First-principles data

* hydroxylated wurtzite ZnO(0001), with 5.6 bridging OH per nm², Sn atom (in C5H15N2Sn; bonded to 2 N and C, and to 2 O of the surface) of the adsorbed product of the step O-H* + SnMe(NMe2)3 → O-SnMe(NMe2)2* + HNMe2, coverage 0.92 per nm²: r2SCAN ΔSCF on r2SCAN+rVV10 geometries (remark: not checked against measurements; the slab has an unscreened polarization field; the product may have lower forms) core-level Sn 3d5/2 binding-energy shift (relative to Sn bonded to 3 N and C in gaseous SnMe(NMe2)3) -2.32 eV, initial-state part of the Sn 3d5/2 shift (relative to Sn bonded to 3 N and C in gaseous SnMe(NMe2)3) -1.26 eV, final-state (screening) part of the Sn 3d5/2 shift (relative to Sn bonded to 3 N and C in gaseous SnMe(NMe2)3) -1.06 eV
* AlN(10-10), with one NH2 on each top Al and one H on each top N, Sn atom (in C6H18N3Sn; bonded to 3 N, and to 2 N of the surface) of the adsorbed product of the step N-H* + Sn(NMe2)4 → N-Sn(NMe2)3* + HNMe2, coverage 1.08 per nm²: HSE06 ΔSCF on r2SCAN+rVV10 geometries (remark: not checked against measurements; the product may have lower forms) core-level Sn 3d5/2 binding-energy shift (relative to Sn bonded to 4 N in gaseous Sn(NMe2)4) -1.71 eV